| crystal | space group | theory | E_f [eV per atom] |
|---|---|---|---|
| Zn2Mn | P6/mmm | DFT (r2SCAN) | -0.11 |